First-principles data

AlF3 (amorphous), top Al atom (originally bonded to 5 F) carrying 3 C2H5 (the surface has 3 F fewer), 1.39 nm² supercell by r2SCAN+rVV10 (remark: a state may be metastable; one site of one small amorphous model) → Al Bader charge 2.41 e, Σq_Bader over the ligands -2.23 e, Al atom outward displacement 0.44 Å, shortest surface bond of the Al atom 1.81 Å, remaining surface coordination of the Al atom, ligands excluded 1